* MnNiSi (Pnma): DFT-r2SCAN ΔE_f -0.53 eV per atom
* Al1 B2 Mo2 (P4/mbm): DFT-r2SCAN calculated VBM–CBM gap 0.00 eV
* Cd1 Cu1 Mg1 Rh1 Sb2 (Cc): DFT-HSE06 calculated VBM–CBM gap 0.00 eV
* Ag1 Cu2 Se2 Ta1 Te2 (Cmm2): an optimally tuned hybrid (PBE-based, with a spin-orbit correction) calculated band gap indirectness (E_dir − E_g) from the optimally tuned hybrid 0.73 eV